GGA-PBE gives Ni4GeSi3 in R3 a mean atomic volume of 12 Å³ per atom.
GGA-PBEsol gives InCl2 in Pnna a mean atomic volume of 31 Å³ per atom.
GFN1-xTB (tight binding) predicts that Ge3C in P2_1/m has a DOS near E_F (about ±0.2 eV) of 0.266 states/eV per atom.
GGA-PBEsol predicts that La2AlGaO6 in R-3 (10 GPa) (remark: doubtful) has a direction-averaged hole mass m_h (harmonic mean) of 1.230 m_e.